DFT results

amorphous indium gallium zinc oxide with an atomic ratio of In:Ga:Zn = 3:1:1, In atom (with a share of the trapped electrons; neighbours O at 2.16, 2.17, 2.28 and 2.33 Å; nearest metal In at 2.86 Å; 1.6 Å from the defect) at an O vacancy with one H 2.8 Å away (charge -1; as H on metal; the missing O was bonded to 3 In; the metals nearest to the vacant site are In at 1.6 Å, In at 1.8 Å, In at 2.3 Å, In at 3.2 Å and Ga at 3.6 Å) | r2SCAN meta-GGA (remark: a learned potential made the glass; it may ionize in a larger cell; metals trap two of the electrons, and in HSE06 such forms are almost never as stable as charge +1) | defect-induced increase in the s-electron population of the atom's sphere 0.14
amorphous Ga-Zn oxide (Ga:Zn = 1:2), Zn atom (with a share of the trapped electrons; neighbours O at 1.86 and 1.99 Å; nearest metal Ga at 2.37 Å; 1.39 Å from the defect) at an O vacancy (charge 0; the missing O was bonded to 1 Ga and 3 Zn; nearest metals Zn at 1.4 Å, Ga at 1.7 Å, Zn at 2.5 Å, Zn at 2.7 Å and Zn at 2.8 Å) | r2SCAN meta-GGA (remark: a learned potential made the glass) | defect-induced increase in the s-electron population of the atom's sphere 0.13
amorphous In-Ga-Zn oxide (In:Ga:Zn = 2:1:2), In atom (with a share of the trapped electrons; neighbours O at 2.10, 2.14, 2.15 and 2.24 Å; nearest metal Zn at 2.85 Å; 4.5 Å from the defect) at interstitial H (charge -1; as a hydroxyl; nearest metals In at 2.6 Å, Zn at 2.6 Å, Zn at 2.6 Å, In at 2.7 Å and In at 2.8 Å) | r2SCAN meta-GGA (remark: a learned potential made the glass; it may ionize in a larger cell; metals trap two of the electrons, and in HSE06 such forms are almost never as stable as charge +1) | defect-induced increase in the s-electron population of the atom's sphere 0.10
amorphous In-Ga-Zn oxide (In:Ga:Zn = 1:1:2), In atom (with a share of the trapped electrons; neighbours O at 2.09, 2.23, 2.23 and 2.42 Å; nearest metal Zn at 2.74 Å; 4.04 Å from the defect) at interstitial H (charge -1; as a hydroxyl; nearest metals Zn at 2.2 Å, In at 2.4 Å, Zn at 2.4 Å, Zn at 2.7 Å and Zn at 3.0 Å) | r2SCAN meta-GGA (remark: a learned potential made the glass; it may ionize in a larger cell; metals trap two of the electrons, and in HSE06 such forms are almost never as stable as charge +1) | defect-induced increase in the s-electron population of the atom's sphere 0.17